DFT results

AsCuIn2Te2 (I-4m2, No. 119), (100) surface plane, t_film = 6.5 Å by r2SCAN meta-GGA → nearest-neighbor distance averaged over all atoms 2.603 Å, film thickness (nucleus to nucleus) 4.869 Å, shortest interatomic distance 2.540 Å
GaNiPtRh (F-43m, No. 216), (110) surface plane, t_film = 6.3 Å by GGA-PBEsol → nearest-neighbor distance averaged over all atoms 2.526 Å, film thickness (nucleus to nucleus) 4.367 Å, shortest interatomic distance 2.470 Å
RuTi5 (P63/mmc, No. 194), (10-10) surface plane, t_film = 14.1 Å by r2SCAN meta-GGA → nearest-neighbor distance averaged over all atoms 2.582 Å, film thickness (nucleus to nucleus) 12.74 Å, shortest interatomic distance 2.468 Å
CdHg4Te5 (Imm2), (100) surface, 9.2 Å film by r2SCAN meta-GGA → nearest-neighbor distance averaged over all atoms 2.773 Å, film thickness (nucleus to nucleus) 7.551 Å, shortest interatomic distance 2.761 Å
Ag2ScY3 (P4/mmm, No. 123), (101) surface plane, t_film = 6.8 Å by r2SCAN meta-GGA → nearest-neighbor distance averaged over all atoms 3.056 Å, film thickness (nucleus to nucleus) 5.505 Å, shortest interatomic distance 2.993 Å
Cl6Cs2Pb (P-3m1, No. 164), (10-10) surface plane, t_film = 6.3 Å by HSE06 hybrid DFT → nearest-neighbor distance averaged over all atoms 2.758 Å, film thickness (nucleus to nucleus) 3.821 Å, shortest interatomic distance 2.500 Å
Pb3SSe2 (P21/m), (010) surface, 4.3 Å film by HSE06 hybrid DFT → nearest-neighbor distance averaged over all atoms 2.765 Å, film thickness (nucleus to nucleus) 2.112 Å, shortest interatomic distance 2.704 Å
Hf3N4 (R-3m, No. 166), (11-20) surface plane, t_film = 6.8 Å by HSE06 hybrid DFT → nearest-neighbor distance averaged over all atoms 2.019 Å, film thickness (nucleus to nucleus) 5.516 Å, shortest interatomic distance 1.952 Å
AuSn, film with its surfaces parallel to the (110) planes, around 15 angstroms thick, outermost gold swapped out for silver by GGA-PBEsol → nearest-neighbor distance averaged over all atoms 2.937 Å, height difference Δz between the highest and lowest atoms 12.50 Å, nearest-neighbour distance from a substitution site to the rest of the slab 2.989 Å
Au2Rb2SeTe (Amm2, No. 38), (010) surface plane, t_film = 10.5 Å by HSE06 hybrid DFT → nearest-neighbor distance averaged over all atoms 2.807 Å, film thickness (nucleus to nucleus) 7.433 Å, shortest interatomic distance 2.440 Å
Sc2ZnZr (P4/mmm, No. 123), (110) surface plane, t_film = 9.0 Å by r2SCAN meta-GGA → nearest-neighbor distance averaged over all atoms 2.863 Å, film thickness (nucleus to nucleus) 6.803 Å, shortest interatomic distance 2.809 Å
TaSe3 (P21/m), sheet, 1 layer by r2SCAN+D3(BJ) → nearest-neighbor distance averaged over all atoms 2.631 Å, height difference Δz between the highest and lowest atoms 6.935 Å, a 3.508 Å, b lattice parameter 12.16 Å